{"compound": "low-density non-crystalline InGaZnO₄ (mass density 5.24 g/cm³)", "system": "O atom (neighbours Zn at 1.85 Å (which has 4 O), Zn at 1.96 Å (4 O), In at 2.04 Å (5 O)), pristine, quenched model 4, 1 eV broadening, energies calibrated against the measured ZnO peak", "method": "r2SCAN with half a core hole", "remark": "not checked against measurements; a learned potential made the glass", "O K-edge absorption intensity at the top of peak 1 of 3 (as a cross section) [Mb]": 1.07, "peak absorption cross section at the oxygen K edge (2nd peak out of 3) [Mb]": 0.66, "O K-edge absorption cross section at the 3rd of 3 peaks [Mb]": 0.56}